Relaxed structures from a DFT study of the etch step *AlF + *N + HF(g) + HF(g) → *AlF-F + *N-H + HF(g) (HF splitting its H-F bond over AlF and N, with a second HF as the proton's relay) on AlN(0001), with three F for every four top Al atoms

They can include metastable forms, forms that only their symmetry keeps from distorting, and reference structures, such as a clean host or a free molecule. Many lattices were held, and may come from another functional. Learned potentials proposed many of the starting structures, and made any amorphous part.

A slab (48 Al, 10 F, 10 H and 48 N atoms), relaxed in r2SCAN+rVV10 with the first 57 atoms held:
116
Lattice="10.7517 0 0 -5.3759 9.3113 0 0 0 22.5" pbc="T T F"
H 1.787 0.009 6
H -0.885 1.552 6
H 1.787 3.095 6
H 7.163 3.113 6
H 4.49 4.656 6
H 1.787 6.216 6
H 7.163 6.198 6
H -0.885 7.759 6
H 1.787 9.302 6
N 7.169 0.002 7.022
N 4.48 1.552 7.022
N 9.854 1.552 7.023
N 1.793 3.105 7.023
N 7.169 3.102 7.022
N -0.896 4.656 7.022
N 4.478 4.656 7.023
N -3.583 6.209 7.022
N 1.793 6.206 7.023
N -0.898 7.759 7.023
N 4.48 7.759 7.022
N -3.583 9.309 7.023
Al 3.621 0.064 7.586
Al 0.896 1.552 7.617
Al 6.198 1.552 7.586
Al 3.621 3.04 7.586
Al -1.755 3.167 7.586
Al 0.823 4.656 7.586
Al 6.272 4.656 7.617
Al -1.755 6.144 7.586
Al 3.621 6.271 7.586
Al 0.896 7.759 7.617
Al 6.198 7.759 7.586
Al 3.621 9.248 7.586
N 3.584 0 9.481
N 8.96 0 9.481
N 0.896 1.552 9.481
N 6.272 1.552 9.481
N -1.792 3.104 9.481
N 3.584 3.104 9.481
N 0.896 4.656 9.481
N 6.272 4.656 9.481
N -1.792 6.207 9.481
N 3.584 6.207 9.481
N -4.48 7.759 9.481
N 0.896 7.759 9.481
Al 1.792 0 10.069
Al 7.168 0 10.069
Al -0.896 1.552 10.069
Al 4.48 1.552 10.069
Al 1.792 3.104 10.069
Al 7.168 3.104 10.069
Al -0.896 4.656 10.069
Al 4.48 4.656 10.069
Al -3.584 6.207 10.069
Al 1.792 6.207 10.069
Al -0.896 7.759 10.069
Al 4.48 7.759 10.069
N 7.197 3.099 11.924
N 4.484 4.635 11.909
N -0.933 4.662 11.94
N 1.762 6.194 11.902
N 7.131 6.223 11.917
N -0.886 7.79 11.94
N 1.825 9.295 11.936
N 4.48 1.544 11.952
N -0.859 1.558 12.033
N 1.799 3.109 11.995
N 4.463 7.761 11.955
N -3.583 9.306 12.042
Al 6.291 1.54 12.5
Al 6.272 4.643 12.481
Al 0.85 4.677 12.547
Al -1.825 6.246 12.474
Al 3.551 6.176 12.478
Al 0.916 7.746 12.531
Al -1.788 3.114 12.622
Al 3.62 3.098 12.596
Al 6.233 7.74 12.6
Al 3.596 9.309 12.63
Al 3.609 0.011 12.659
Al 0.942 1.565 12.695
N 6.386 1.538 14.317
N 6.271 4.611 14.307
N 3.471 6.074 14.286
N -1.903 6.334 14.3
N 0.739 4.732 14.41
N 0.949 7.717 14.382
N 3.673 3.118 14.491
N 6.04 7.506 14.518
N 3.759 0.03 14.579
N -1.8 3.157 14.57
N 3.604 9.294 14.575
N 1.022 1.69 14.678
Al 7.095 3.108 14.983
Al 1.877 3.391 15.009
Al 4.537 4.719 14.992
Al 7.152 6.046 15.026
Al -0.804 7.679 14.97
H -4.343 8.303 15.024
Al 1.725 9.284 15.023
Al -1.037 4.859 15.054
Al 1.792 6.176 15.128
Al 4.203 7.548 15.111
Al -0.86 1.582 15.176
Al 4.756 1.639 15.273
Al 2.31 0.628 15.569
F 5.839 2.891 16.329
F 2.255 4.579 16.35
F -2.759 5.115 16.328
F -0.331 6.378 16.273
F 2.787 7.352 16.329
F 6.027 0.175 16.425
F 5.001 5.734 16.368
F 3.418 1.575 16.608
F -3.697 8.83 16.657
F -0.936 1.631 16.847

A slab (48 Al, 10 F, 10 H and 48 N atoms), relaxed in r2SCAN+rVV10 with the first 57 atoms held:
116
Lattice="10.7517 0 0 -5.3759 9.3113 0 0 0 22.5" pbc="T T F"
H 1.787 0.009 6
H -0.885 1.552 6
H 1.787 3.095 6
H 7.163 3.113 6
H 4.49 4.656 6
H 1.787 6.216 6
H 7.163 6.198 6
H -0.885 7.759 6
H 1.787 9.302 6
N 7.169 0.002 7.022
N 4.48 1.552 7.022
N 9.854 1.552 7.023
N 1.793 3.105 7.023
N 7.169 3.102 7.022
N -0.896 4.656 7.022
N 4.478 4.656 7.023
N -3.583 6.209 7.022
N 1.793 6.206 7.023
N -0.898 7.759 7.023
N 4.48 7.759 7.022
N -3.583 9.309 7.023
Al 3.621 0.064 7.586
Al 0.896 1.552 7.617
Al 6.198 1.552 7.586
Al 3.621 3.04 7.586
Al -1.755 3.167 7.586
Al 0.823 4.656 7.586
Al 6.272 4.656 7.617
Al -1.755 6.144 7.586
Al 3.621 6.271 7.586
Al 0.896 7.759 7.617
Al 6.198 7.759 7.586
Al 3.621 9.248 7.586
N 3.584 0 9.481
N 8.96 0 9.481
N 0.896 1.552 9.481
N 6.272 1.552 9.481
N -1.792 3.104 9.481
N 3.584 3.104 9.481
N 0.896 4.656 9.481
N 6.272 4.656 9.481
N -1.792 6.207 9.481
N 3.584 6.207 9.481
N -4.48 7.759 9.481
N 0.896 7.759 9.481
Al 1.792 0 10.069
Al 7.168 0 10.069
Al -0.896 1.552 10.069
Al 4.48 1.552 10.069
Al 1.792 3.104 10.069
Al 7.168 3.104 10.069
Al -0.896 4.656 10.069
Al 4.48 4.656 10.069
Al -3.584 6.207 10.069
Al 1.792 6.207 10.069
Al -0.896 7.759 10.069
Al 4.48 7.759 10.069
N 4.472 1.563 11.898
N 1.758 3.096 11.949
N 7.172 3.127 11.949
N -0.88 4.646 11.92
N -3.595 6.237 11.933
N -0.867 7.757 11.907
N 1.787 0.001 11.963
N 9.852 1.52 11.954
N 4.482 4.652 11.97
N 1.827 6.199 11.998
N 4.481 7.757 12.042
N 1.77 9.31 11.952
Al 3.61 0.006 12.499
Al 6.233 1.568 12.508
Al -1.765 3.095 12.492
Al 3.556 3.076 12.54
Al -1.787 6.213 12.468
Al 0.889 1.54 12.603
Al 0.893 4.656 12.598
Al 6.279 4.706 12.553
Al 0.897 7.739 12.581
Al 3.544 9.307 12.6
Al 3.618 6.186 12.689
Al -4.457 7.771 12.679
N 3.692 0.004 14.314
N -1.724 6.202 14.272
N 6.19 1.672 14.365
N 3.492 3.009 14.371
N -1.779 3.098 14.362
N 6.325 4.714 14.437
N 8.693 0.199 14.505
N 0.858 1.528 14.506
N 0.839 4.659 14.499
N 0.88 7.729 14.474
N -4.32 7.777 14.594
Al 7.183 3.144 14.725
N 3.682 6.048 14.672
Al -0.97 7.746 14.949
Al 1.976 0.09 15.049
Al 6.852 0.085 15.024
Al 4.552 4.359 15.031
Al -0.988 4.672 14.951
Al -0.925 1.604 15.104
Al 1.77 3.107 15.105
H 3.677 8.747 15.071
Al 4.418 1.544 15.242
Al 1.795 6.182 15.171
Al -3.304 6.183 15.3
Al 4.974 7.126 15.555
F 5.616 0.316 16.345
F 5.012 3.17 16.34
F -2.24 4.872 16.303
F -2.122 7.53 16.341
F 2.876 1.049 16.351
F 6.086 6.173 16.589
F 4.266 8.165 16.649
F -1.057 1.835 16.746
F 1.931 3.496 16.72
F 1.574 6.42 16.803

A slab (48 Al, 10 F, 10 H and 48 N atoms), relaxed in r2SCAN+rVV10 with the first 57 atoms held:
116
Lattice="10.7517 0 0 -5.3759 9.3113 0 0 0 22.5" pbc="T T F"
H 1.787 0.009 6
H -0.885 1.552 6
H 1.787 3.095 6
H 7.163 3.113 6
H 4.49 4.656 6
H 1.787 6.216 6
H 7.163 6.198 6
H -0.885 7.759 6
H 1.787 9.302 6
N 7.169 0.002 7.022
N 4.48 1.552 7.022
N 9.854 1.552 7.023
N 1.793 3.105 7.023
N 7.169 3.102 7.022
N -0.896 4.656 7.022
N 4.478 4.656 7.023
N -3.583 6.209 7.022
N 1.793 6.206 7.023
N -0.898 7.759 7.023
N 4.48 7.759 7.022
N -3.583 9.309 7.023
Al 3.621 0.064 7.586
Al 0.896 1.552 7.617
Al 6.198 1.552 7.586
Al 3.621 3.04 7.586
Al -1.755 3.167 7.586
Al 0.823 4.656 7.586
Al 6.272 4.656 7.617
Al -1.755 6.144 7.586
Al 3.621 6.271 7.586
Al 0.896 7.759 7.617
Al 6.198 7.759 7.586
Al 3.621 9.248 7.586
N 3.584 0 9.481
N 8.96 0 9.481
N 0.896 1.552 9.481
N 6.272 1.552 9.481
N -1.792 3.104 9.481
N 3.584 3.104 9.481
N 0.896 4.656 9.481
N 6.272 4.656 9.481
N -1.792 6.207 9.481
N 3.584 6.207 9.481
N -4.48 7.759 9.481
N 0.896 7.759 9.481
Al 1.792 0 10.069
Al 7.168 0 10.069
Al -0.896 1.552 10.069
Al 4.48 1.552 10.069
Al 1.792 3.104 10.069
Al 7.168 3.104 10.069
Al -0.896 4.656 10.069
Al 4.48 4.656 10.069
Al -3.584 6.207 10.069
Al 1.792 6.207 10.069
Al -0.896 7.759 10.069
Al 4.48 7.759 10.069
N 4.485 1.554 11.905
N 1.766 3.081 11.914
N -0.904 4.653 11.903
N 7.149 6.232 11.938
N -0.863 7.755 11.917
N -0.89 1.545 11.962
N 7.165 3.114 11.972
N 4.475 4.674 11.958
N 1.816 6.2 11.985
N 4.477 7.756 12.043
N -3.579 9.304 11.974
N 1.781 9.309 11.964
Al -1.767 3.119 12.54
Al 3.563 3.091 12.472
Al 0.874 4.634 12.518
Al -1.794 6.211 12.487
Al -1.755 9.307 12.518
Al 8.943 0.012 12.592
Al 0.903 1.54 12.597
Al 6.241 1.551 12.552
Al 6.267 4.698 12.557
Al 0.903 7.742 12.599
Al 3.59 6.195 12.693
Al -4.464 7.766 12.68
N 3.508 3.045 14.282
N 0.813 4.57 14.348
N -1.76 6.218 14.292
N 3.723 0.001 14.353
N -1.784 3.161 14.426
N 6.271 4.701 14.438
N 8.787 0.242 14.481
N 0.912 1.535 14.504
N 6.194 1.616 14.45
N 0.907 7.724 14.499
N -4.357 7.775 14.604
N 3.588 6.059 14.721
Al 7.167 3.148 14.787
Al 1.808 3.141 15.013
Al -0.953 7.711 15.006
Al 6.997 0.05 15.092
Al 1.991 0.069 15.07
Al 4.373 1.627 15.112
Al -0.874 1.671 15.091
Al 4.493 4.388 15.052
Al -0.939 4.767 15.087
Al 1.63 6.063 15.127
H 3.8 8.816 15.059
Al -3.369 6.153 15.268
Al 4.917 7.137 15.561
F 2.908 1.216 16.313
F 4.957 3.162 16.321
F -2.391 4.91 16.325
F 0.177 5.94 16.313
F -2.164 7.663 16.358
F 2.229 4.017 16.457
F 6.007 6.163 16.583
F 6.558 0.101 16.713
F -0.799 1.94 16.738
F 4.193 8.148 16.674

A slab (48 Al, 10 F, 10 H and 48 N atoms), relaxed in r2SCAN+rVV10 with the first 57 atoms held:
116
Lattice="10.7517 0 0 -5.3759 9.3113 0 0 0 22.5" pbc="T T F"
H 1.787 0.009 6
H -0.885 1.552 6
H 1.787 3.095 6
H 7.163 3.113 6
H 4.49 4.656 6
H 1.787 6.216 6
H 7.163 6.198 6
H -0.885 7.759 6
H 1.787 9.302 6
N 7.169 0.002 7.022
N 4.48 1.552 7.022
N 9.854 1.552 7.023
N 1.793 3.105 7.023
N 7.169 3.102 7.022
N -0.896 4.656 7.022
N 4.478 4.656 7.023
N -3.583 6.209 7.022
N 1.793 6.206 7.023
N -0.898 7.759 7.023
N 4.48 7.759 7.022
N -3.583 9.309 7.023
Al 3.621 0.064 7.586
Al 0.896 1.552 7.617
Al 6.198 1.552 7.586
Al 3.621 3.04 7.586
Al -1.755 3.167 7.586
Al 0.823 4.656 7.586
Al 6.272 4.656 7.617
Al -1.755 6.144 7.586
Al 3.621 6.271 7.586
Al 0.896 7.759 7.617
Al 6.198 7.759 7.586
Al 3.621 9.248 7.586
N 3.584 0 9.481
N 8.96 0 9.481
N 0.896 1.552 9.481
N 6.272 1.552 9.481
N -1.792 3.104 9.481
N 3.584 3.104 9.481
N 0.896 4.656 9.481
N 6.272 4.656 9.481
N -1.792 6.207 9.481
N 3.584 6.207 9.481
N -4.48 7.759 9.481
N 0.896 7.759 9.481
Al 1.792 0 10.069
Al 7.168 0 10.069
Al -0.896 1.552 10.069
Al 4.48 1.552 10.069
Al 1.792 3.104 10.069
Al 7.168 3.104 10.069
Al -0.896 4.656 10.069
Al 4.48 4.656 10.069
Al -3.584 6.207 10.069
Al 1.792 6.207 10.069
Al -0.896 7.759 10.069
Al 4.48 7.759 10.069
N 4.48 1.548 11.909
N 1.793 3.073 11.927
N 7.13 3.112 11.94
N -0.902 4.637 11.91
N 4.46 4.687 11.936
N -0.856 7.752 11.913
N -0.892 1.58 11.976
N -3.577 6.223 11.957
N 1.795 6.201 11.975
N 4.488 7.765 12.049
N -3.602 9.29 11.977
N 1.81 9.306 11.965
Al 6.252 1.541 12.536
Al 3.593 3.111 12.503
Al 0.879 4.619 12.528
Al 6.238 4.683 12.539
Al -1.752 6.198 12.508
Al -1.772 9.293 12.475
Al 8.973 0.035 12.602
Al 0.908 1.547 12.595
Al 8.914 3.143 12.563
Al 0.911 7.754 12.595
Al 3.57 6.203 12.681
Al -4.464 7.739 12.682
N 3.61 3.071 14.331
N -1.656 6.186 14.331
N -1.718 9.265 14.297
N 6.19 1.534 14.414
N 8.79 3.216 14.439
N 0.854 4.53 14.359
N 6.204 4.735 14.384
N 8.887 0.323 14.506
N 0.932 1.538 14.524
N 0.919 7.763 14.505
N 3.504 6.137 14.611
N -4.329 7.68 14.708
Al 4.379 1.535 14.963
Al -0.852 1.864 15.023
Al 1.893 3.149 15.046
Al 6.957 3.149 14.956
Al -3.349 6.033 15.019
Al -0.914 7.73 15.016
Al 1.981 0.048 15.078
Al 7.094 0.055 15.09
Al 1.623 6.091 15.057
H 3.986 8.954 15.089
Al -0.884 4.676 15.223
Al 4.449 4.488 15.265
Al 4.817 7.099 15.549
F 2.947 1.257 16.272
F 5.494 3.17 16.267
F 0.268 5.85 16.342
F -0.393 3.019 16.369
F 2.653 4.113 16.39
F -2.614 5.039 16.355
F -1.714 7.876 16.527
F 5.096 5.691 16.59
F 4.413 8.277 16.673
F 7.002 0.178 16.754
